Within LDA, KNa2Sc3Se6 [Cm] is found to have a volume per atom of 23.0 Å³/atom.